Computed values

| Compound | Symmetry | Case | Theory | Result |
|---|---|---|---|---|
| Sr3Al2P4 | C2/c | at 300 K | r2SCAN meta-GGA | κL 2.6 W/(m·K); lattice contribution to thermal conductivity in the isotopically pure limit 2.6 W/(m·K); κ_lat (grain size 100 nm) 1.6 W/(m·K); phonon thermal diffusivity Dph 1.7 mm²/s; isochoric heat capacity Cv 1.50 MJ/(m³ K); anharmonic phonon linewidth as a percentage of phonon frequency (weighted by heat capacity) 1.7 |
| SrAg2InGa | Imm2 | - | r2SCAN meta-GGA | plasma frequency along the a axis 4.8 eV; plasma frequency along the b axis 5.3 eV; plasma energy along the c axis 5.4 eV |
| GeSi | C2/m | temp. 300 K | r2SCAN meta-GGA | 50% thermal conductivity accumulation frequency at 100 nm grain size 94 1/cm; 90% thermal conductivity accumulation frequency at 100 nm grain size 166 1/cm |
| CsVP2S7 | C2 | temp. 300 K | r2SCAN meta-GGA | cubic-to-harmonic force ratio in percent at classical thermal displacements 17; percentage contribution of four-phonon processes to the scattering of heat-carrying phonons 21; percentage of lattice thermal conductivity from wave-like tunnelling 26 |